Computed values

When SnSi3C2Ge2 (space group Pmm2) (+0.75% uniaxial strain along [010]) is calculated with PET-OMAD-S (machine-learned potential) (remark: doubtful: it relaxed to a cell whose proportions differ from the given one's by over 8%), the energy relative to the unstrained cell is 0.229 meV/atom and the uniaxial stress, positive in tension is 0.618 GPa.
We ran r2SCAN on Pb3Cd3S2Se4 (space group P4mm) (+1.6% biaxial strain in the (110) plane) and found that its energy relative to the unstrained cell is 4.339 meV/atom and its mean in-plane stress, positive in tension is 1.736 GPa.
We ran MACE-MPA-0 (machine-learned potential) on AlInMnNi (space group P4/mmm) (+3% biaxial strain in the (001) plane) and found that its energy relative to the unstrained cell is 7.481 meV/atom and its mean in-plane stress, positive in tension is 2.728 GPa.
When Sn3PtSe8 (space group P-3m1) (+2% biaxial strain in the (0001) plane, other dimensions held) is calculated with rev-vdW-DF2, the energy relative to the unstrained cell is 8.571 meV/atom and the mean in-plane stress, positive in tension is 2.692 GPa.
When Mn2AlB2 MAB phase (+2.4% uniaxial strain along [100], other dimensions held) is calculated with PBE (remark: doubtful), the energy relative to the unstrained cell is 6.998 meV/atom.
When LiVO2 (space group I4_1/amd) (+2.4% uniaxial strain along [110]) is calculated with MACE-MPA-0 (machine-learned potential), the energy relative to the unstrained cell is 0.740 meV/atom and the uniaxial stress, positive in tension is 0.994 GPa.
When SnSiGe2 (space group R3m) (+1% biaxial strain in the (10-10) plane) is calculated with GFN1-xTB (tight binding), the energy relative to the unstrained cell is 1.804 meV/atom and the mean in-plane stress, positive in tension is 1.110 GPa.
We ran LDA on VCoSi (space group F-43m) (+2% biaxial strain in the (001) plane) and found that its energy relative to the unstrained cell is 11.96 meV/atom and its mean in-plane stress, positive in tension is 7.480 GPa.
When ε-InSe (space group P-6m2) (+3% biaxial strain in the (0001) plane) is calculated with PET-OMAD-S+D3(BJ) (machine-learned potential), the energy relative to the unstrained cell is 11.94 meV/atom and the mean in-plane stress, positive in tension is 2.187 GPa.
When zinc-blende TaC (+6.75% shear strain between [001] and [110]) is calculated with PET-MAD-S 1.6 (machine-learned potential), the energy relative to the unstrained cell is 17.45 meV/atom and the shear stress is 6.167 GPa.
When zinc-blende SiGe (space group F-43m) (+3.6% biaxial strain in the (110) plane, other dimensions held) is calculated with GFN1-xTB (tight binding), the energy relative to the unstrained cell is 29.57 meV/atom and the mean in-plane stress, positive in tension is 5.024 GPa.
We ran rigid-ion Morse (force field) on Sc2O3 (space group R3m) (+0.5% uniaxial strain along [1-100]) and found that its energy relative to the unstrained cell is 0.101 meV/atom and its uniaxial stress, positive in tension is 0.511 GPa.
We ran PBEsol on Li2BiSbO6 (space group R3) (-0.8% biaxial strain in the (0001) plane) and found that its energy relative to the unstrained cell is 1.548 meV/atom and its mean in-plane stress, positive in tension is -2.255 GPa.
We ran PW91 on chalcostibite-type CuSbSe2 (-2% biaxial strain in the (010) plane) and found that its energy relative to the unstrained cell is 4.638 meV/atom and its mean in-plane stress, positive in tension is -1.507 GPa.
We ran PBE on HfZrO4 (space group P-4m2) (-0.5% uniaxial strain along [001]) and found that its energy relative to the unstrained cell is 0.273 meV/atom and its uniaxial stress, positive in tension is -1.338 GPa.
We ran MACE-MPA-0+D3(BJ) (machine-learned potential) on brookite (TiO2) (-1.6% biaxial strain in the (010) plane) and found that its energy relative to the unstrained cell is 4.562 meV/atom and its mean in-plane stress, positive in tension is -4.213 GPa.
We ran PET-OMat-S (machine-learned potential) on Fe5Si3 (space group P6_3/mcm) (-3.6% biaxial strain in the (0001) plane) and found that its energy relative to the unstrained cell is 36.87 meV/atom and its mean in-plane stress, positive in tension is -14.91 GPa.
When NbNO (space group I4_1md) (+2% uniaxial strain along [110]) is calculated with PBEsol, the energy relative to the unstrained cell is 2.799 meV/atom and the uniaxial stress, positive in tension is 3.546 GPa.
When a freestanding sheet of GaSe (+1% uniaxial strain along a shortest lattice vector) is calculated with PET-OMAD-S (machine-learned potential), the energy relative to the unstrained cell is 0.575 meV/atom and the uniaxial stress, positive in tension is 0.614 N/m.
We ran CHGNet 0.3.0+D3(BJ) (machine-learned potential) on Ba2YGaTe5 (space group Cmc2_1) (-2.4% uniaxial strain along [001]) and found that its energy relative to the unstrained cell is 0.558 meV/atom and its uniaxial stress, positive in tension is -0.201 GPa.
We ran PBE on In2GaAs3 (space group Imm2) (+2% biaxial strain in the (001) plane) and found that its energy relative to the unstrained cell is 4.773 meV/atom and its mean in-plane stress, positive in tension is 1.457 GPa.
When Sr2ZrTiO6 (space group I4/m) (+3% biaxial strain in the (110) plane, other dimensions held) is calculated with PET-OMat-S (machine-learned potential), the energy relative to the unstrained cell is 26.49 meV/atom and the mean in-plane stress, positive in tension is 9.933 GPa.
When Al2NP (space group P3m1) (-2.25% biaxial strain in the (10-10) plane, other dimensions held) is calculated with r2SCAN, the energy relative to the unstrained cell is 15.43 meV/atom and the mean in-plane stress, positive in tension is -7.617 GPa.
When GeSiS4 (space group I-4) (+2% biaxial strain in the (001) plane) is calculated with PBEsol, the energy relative to the unstrained cell is 0.881 meV/atom and the mean in-plane stress, positive in tension is 0.375 GPa.
When In2GaAlSb4 (space group Pmm2) (+2% biaxial strain in the (001) plane) is calculated with SevenNet-l3i5 (machine-learned potential), the energy relative to the unstrained cell is 4.134 meV/atom and the mean in-plane stress, positive in tension is 0.994 GPa.
When Sn3SiO8 (space group P2) (+3% uniaxial strain along [100]) is calculated with PBEsol, the energy relative to the unstrained cell is 5.494 meV/atom and the uniaxial stress, positive in tension is 5.729 GPa.
When SnSi2O6 (space group C2) (+0.5% uniaxial strain along [100]) is calculated with PBE, the energy relative to the unstrained cell is -0.002 meV/atom and the uniaxial stress, positive in tension is 0.205 GPa.
When GeSb2S2Te2 (space group R3m) (+3% biaxial strain in the (0001) plane) is calculated with rVV10, the energy relative to the unstrained cell is 12.20 meV/atom and the mean in-plane stress, positive in tension is 2.235 GPa.
We ran r²SCAN+D3(BJ) on MgSnO2 (space group P2_1/m) (+3.6% shear strain between [001] and [010]) and found that its energy relative to the unstrained cell is 3.998 meV/atom and its shear stress is 2.284 GPa.
When V3B4 (space group Immm) (-1.6% biaxial strain in the (001) plane) is calculated with MACE-MPA-0 (machine-learned potential), the energy relative to the unstrained cell is 11.20 meV/atom and the mean in-plane stress, positive in tension is -13.50 GPa.
We ran PBEsol on CdZnSeTe (space group P3m1) (+1.6% uniaxial strain along [11-20]) and found that its energy relative to the unstrained cell is 0.818 meV/atom and its uniaxial stress, positive in tension is 0.671 GPa.
When TaNbO5 (space group P2/m) (-2.25% uniaxial strain along [010]) is calculated with SevenNet-l3i5 (machine-learned potential), the energy relative to the unstrained cell is 2.598 meV/atom and the uniaxial stress, positive in tension is -2.250 GPa.